Computed values

| Formula | Symmetry | Case | Method | Formation energy [eV] |
|---|---|---|---|---|
| c-zirconium(IV) nitride | I-43d | neutral nitrogen vacancy defect (Vac_N), 28-site supercell, μ_Zr at the Zr-rich limit | DFT (PBEsol) | -0.17 |